Computed values

Hf2Si2O5N2 (amorphous), reaction Hf-N + H2 → Hf-H + H-N of one molecule with one Hf-N bond, at one 2.05 Å bond picked for a low product, with the attacked Hf bonded to 3 N and 3 O, and the leaving N to 1 Si and 2 Hf at angles of 116° and 130° to the bond, in the product | r2SCAN+rVV10 (remark: a learned potential made the glass; other bonds change too; the attacked bond doesn't fully break) | distance from the attacked Hf to the leaving N: 2.24 Å | distance from the attacked Hf to the molecule's attacking H: 2.14 Å | distance from the molecule's attacking H to the transferred H: 2.19 Å | distance from the leaving N to the transferred H: 1.04 Å